DFT results

Crystal  Space group  System  Method  Remark  Result  expt.
3C-SiC  F-43m  -  PET-MAD-S 1.6 (machine-learned potential)  -  ΔE relative to R3m -2.22 meV/atom  -
rhombohedral AlLuO<sub>3</sub>  R3m  -  SCAN  -  mean atomic volume 11.3 Å³/atom  -
CdTiNSb  P3m1  -  DFT (PBE)  without LO-TO splitting  maximum zone-center phonon frequency (no LO-TO splitting) 801 cm-1  -
orthorhombic AlGaAs<sub>2</sub>  Pmn2<sub>1</sub>  lattice parameters set to GaAlP<sub>2</sub> values  DFT (PBE)  -  elastic Debye temperature θ<sub>D</sub> 354.1 K  -
tetragonal SnBa<sub>2</sub>Te<sub>4</sub>  I4/mmm  -  MACE-MPA-0 (machine-learned potential)  -  min. optical phonon freq. at Γ (imag. as negative) -35.95 cm-1  -
hexagonal Li<sub>3</sub>P  P6<sub>3</sub>/mmc  (0001)-plane biaxial strain: +2%  PBE+D3  -  calculated lowest direct band-gap energy E<sub>dir</sub> 2.127 eV  -
2H-AlN  -  ε_[11-20] = -2.4%, uniaxial  DFT (PBEsol)  -  static relative permittivity 8.5  unstrained AlN (hexagonal, P63mc): static permittivity = 8.5
2H-InCuO<sub>2</sub>  -  -  SevenNet-0 (machine-learned potential)  -  elastic tensor component C<sub>44</sub> 12.10 GPa; Poisson's ratio ν<sub>H</sub> in the Hill approximation 0.397; longitudinal sound speed in the polycrystalline material 5.179 km/s; transverse acoustic velocity v<sub>T</sub> in polycrystalline form 2.141 km/s; elastic Debye temperature θ<sub>D</sub> 297.8 K  -
tetragonal SnSi<sub>4</sub>Ge<sub>5</sub>  I-4m2  -  DFT (PBE)  -  E<sub>form</sub> 0.06 eV per atom  -
PbAl2TiO6  P-3m1  -  DFT-LDA  -  D(E) averaged from about 0.2 eV below to about 0.2 eV above E<sub>F</sub> 0.401 states/eV per atom; max. atomic spin moment m<sub>s</sub> 0.000 μ_B  -
Ti2WNbRu4  Pmmm  -  WC  -  D(E) averaged from about 0.2 eV below to about 0.2 eV above E<sub>F</sub> 0.871 states/eV per atom  -
monoclinic AlGa<sub>3</sub>O<sub>6</sub>  Cm  uniaxial ε_[001] = +1.5%, ε<sub>⊥</sub> = 0  DFT (PBE)  -  hole effective mass m<sub>h</sub>* harmonically averaged over directions 3.382 m₀; ΔE vs. the undeformed cell 2.112 meV/atom; σ (uniaxial, tension positive) 4.633 GPa  -
cubic SnSrO<sub>3</sub>  -  -  DFT (PBE)  without LO-TO splitting  maximum zone-center phonon frequency (no LO-TO splitting) 653 cm-1  -
monoclinic Al<sub>4</sub>PAs<sub>2</sub>Sb  Pm  ε_[001] = +1.6%, uniaxial  DFT (PBEsol)  -  electron effective mass 0.24 m₀  -
rhombohedral TaLiF<sub>6</sub>  R-3  lattice parameters set to LiPtF<sub>6</sub> values  DFT (PBE)  -  mean nearest-neighbor separation 1.934 Å; mean distance between the tantalum site and the 6 closest atoms 1.923 Å  -
trigonal ScLiO<sub>2</sub>  P3m1  lattice parameters set to LiAlO<sub>2</sub> values  DFT (PBE)  without LO-TO splitting  maximum zone-center phonon frequency (no LO-TO splitting) 749 cm-1  -